| Crystal | System | Functional | Remark | Result |
|---|---|---|---|---|
| hydroxylated m-HfO$_{2}$(001) slab with 7.6 bridge-bonded OH per nm² of surface | O atom (bonded to Mo, and to Hf of the surface) of intact adsorbed MoO2Cl2, areal coverage of 0.95 per square nanometer | r²SCAN ΔSCF on r²SCAN+rVV10 geometries | its lab check passed, but had no case like this | core-level O 1s binding energy (from the vacuum level of the adsorbate-free surface, calibrated to one measured line) 536.12 eV; core-level O 1s binding-energy shift (relative to the substrate's own line) 0.82 eV; initial-state part of the O 1s shift (relative to the substrate's own line) 1.15 eV; final-state (screening) part of the O 1s shift (relative to the substrate's own line) -0.33 eV |
| α-cristobalite SiO$_{2}$(101) with 4.9 Q³ silanols/nm² | O atom (in GeH3O3; bonded to H and O; accepting an H bond from O, donating an H bond to O) of the adsorbed product of the step O-GeH3* + O3 → O-GeH2(OOOH)* (earlier: Ge2H6 binds at O-H and loses GeH3 as GeH4; GeH3 = germyl), areal coverage of 0.61 per square nanometer | r²SCAN ΔSCF on r²SCAN+rVV10 geometries | its lab check passed, but had no case like this; the product may have lower forms | core-level O 1s binding energy (from the vacuum level of the adsorbate-free surface, calibrated to one measured line) 539.48 eV; core-level O 1s binding-energy shift (relative to the substrate's own line) 1.51 eV; initial-state part of the O 1s shift (relative to the substrate's own line) 1.58 eV; final-state (screening) part of the O 1s shift (relative to the substrate's own line) -0.07 eV |
| pristine anatase TiO$_{2}$(101) | surface O atom (bonded to 2 Ti, and to Si of the adsorbate; level with the adsorbate-free surface's top heavy atom; one of 2 alike) beside the adsorbed product of the step SiH3* → SiH2* + H* (earlier: SiH3(NiPr2) dissociates at its bond to NiPr2), areal coverage of 0.86 per square nanometer | HSE06 ΔSCF on r²SCAN+rVV10 geometries | its lab check passed, but had no case like this; the product may have lower forms | core-level O 1s binding energy (from the vacuum level of the adsorbate-free surface, calibrated to one measured line) 536.54 eV; core-level O 1s binding-energy shift (relative to the substrate's own line) 0.89 eV |
| bare α-Al2O3(0001) | surface O atom (bonded to 3 Al, and to W of the adsorbate; 0.2 Å below the adsorbate-free surface's top heavy atom; one of 2 alike) beside the adsorbed product of the step WF5* → WF4* + F* (earlier: WF6 dissociates at its bond to F), coverage 0.73 per nm² | r²SCAN ΔSCF on r²SCAN+rVV10 geometries | its lab check passed, but had no case like this; the product may have lower forms | core-level O 1s binding energy (from the vacuum level of the adsorbate-free surface, calibrated to one measured line) 537.06 eV; core-level O 1s binding-energy shift (relative to the substrate's own line) 1.73 eV; initial-state part of the O 1s shift (relative to the substrate's own line) 1.77 eV; final-state (screening) part of the O 1s shift (relative to the substrate's own line) -0.04 eV |
| bare, unpassivated ($\bar{1}$11) surface of the monoclinic polymorph of ZrO$_{2}$ | O atom (bonded to N, and to Zr of the surface) of intact adsorbed N2O, areal coverage of 0.75 per square nanometer | HSE06 ΔSCF on r²SCAN+rVV10 geometries | its lab check passed, but had no case like this; less sure, as electrons probably drifted into a level that the hole pulls down | core-level O 1s binding energy (from the vacuum level of the adsorbate-free surface, calibrated to one measured line) 540.96 eV; core-level O 1s binding-energy shift (relative to the substrate's own line) 5.78 eV |
| hydroxyl-terminated wurtzite ZnO(0001) with bridging OH at a surface density of 5.6 nm⁻² | surface O atom (bonded to H and 2 Zn; accepting an H bond from O; 0.2 Å above the adsorbate-free surface's top heavy atom) beside the adsorbed product of the step O-H* + In(NMe2)3 → O-In(NMe2)2* + HNMe2, areal coverage of 0.92 per square nanometer | PBEsol ΔSCF on r²SCAN+rVV10 geometries | its lab check passed, but had no case like this; the slab has an unscreened polarization field; the slab's own field lowers the top's lines by roughly 0.2 eV against the substrate's; the product may have lower forms; less sure, as electrons probably drifted into a level that the hole pulls down | core-level O 1s binding energy (from the vacuum level of the adsorbate-free surface, calibrated to one measured line) 534.72 eV; core-level O 1s binding-energy shift (relative to the substrate's own line) 1.19 eV |